Calculated properties

compound & space group & case & theory & remark & net magnetization [μ_B/atom] \\
\hline
Ni$_6$FeW & P4/mmm & - & DFT (PBEsol) & - & 0.57 \\
ZnIrCa$_2$O$_6$ & R3 & - & DFT (PBEsol) & - & 0.28 \\
FeSc$_3$O$_6$ & R$\bar{3}$ & - & DFT (PBEsol) & not the ground state & 0.50 \\
Ni$_4$PtCoMn$_4$ & P4/m & +1% biaxial strain in the (001) plane & r2SCAN meta-GGA & not the ground state; doubtful: the run may have ended in a false, metastable or unconverged electronic or spin state & 1.92 \\
Mn3Al4 & Immm & - & r2SCAN meta-GGA & - & 1.24 \\
Co$_6$VGe$_6$ & P6/mmm & on the lattice of HfCo6Ge6 & r2SCAN meta-GGA & - & 0.65 \\
Pt$_6$MnMg$_5$ & Immm & - & r2SCAN+rVV10 & not the ground state & 0.38 \\
Al$_2$TiLaO$_6$ & P4/mmm & - & r2SCAN meta-GGA & - & 0.10 \\
Al$_5$NiCo$_2$ & R$\bar{3}$m & - & r2SCAN meta-GGA & - & 0.47 \\
VMoW$_2$Te$_8$ & P3m1 & +1.5% biaxial strain in the (0001) plane & r2SCANh & - & 0.08 \\
FeTi2Si2 & P4/mbm & - & r2SCAN meta-GGA & - & 0.38 \\
NiPdBa$_2$Sb$_2$ & P$\bar{6}$m2 & +2.4% biaxial strain in the (0001) plane, other dimensions held & v2-sregTM & - & 0.08 \\